First-principles data

HSE06 gives interstitial Tc in diamond cubic Si (space group Fd-3m) (charge 0, spin 1/2, about D2d symmetry, nucleus: Si with 4 Si at 2.35 to 2.36 Å, 8.17 Å from the atom with the most spin, mean of 8 alike) (remark: sensitive to the k-mesh; the isotropic part lacks core polarization) a ²⁹Si HFC Axx (principal value of smallest magnitude) of -2.80 MHz, an intermediate-magnitude principal value of the ²⁹Si hyperfine tensor of -2.82 MHz and a largest-magnitude principal component of A(²⁹Si) of -3.64 MHz. HSE06 gives the F_C–P_Si center in 4H-silicon carbide (space group #186) (4H polytype, charge +1, spin 1/2, on the hexagonal site of Si and the quasi-cubic site of C, about C1 symmetry, nucleus: Si with 3 C at 1.86 to 1.88 Å, with the most spin) (remark: the isotropic part lacks core polarization) a ²⁹Si HFC Axx (principal value of smallest magnitude) of -360 MHz, an intermediate-magnitude principal value of the ²⁹Si hyperfine tensor of -362 MHz and a largest-magnitude principal component of A(²⁹Si) of -541 MHz.